V2AgPd5 (I4/mmm) | LDA (remark: not the ground state; doubtful: it includes the strain energy of another functional's geometry) | formation energy from the elements: -0.09 eV/atom
La2GaCu3O6 (C2/m, #12) | MACE-MPA-0+D3(BJ) (machine-learned potential) | formation energy from the elements: -2.02 eV/atom
CuAuIn4 (P4/mmm, #123) | OFR2 (remark: doubtful: it includes the strain energy of another functional's geometry) | formation energy from the elements: -0.18 eV/atom
HfPdTe4 (P-3m1, #164) | PET-OMat-S (machine-learned potential) | formation energy from the elements: -0.55 eV/atom
KNO2 (Amm2, #38) | LAK | formation energy from the elements: -1.02 eV/atom [experiment: KNO2 (phase not stated): formation enthalpy = -88.5 kcal/mol (298 K)]
HfTa2WO10 (P4mm, #99) | r2SCAN+rVV10 | formation energy from the elements: -2.90 eV/atom
CaGeTe2 (P4/mmm, #123) | PET-MAD-S 1.6 (machine-learned potential) | formation energy from the elements: -0.94 eV/atom
Cr2Tl (I4/mmm, #139) | PBEsol | formation energy from the elements: 0.56 eV/atom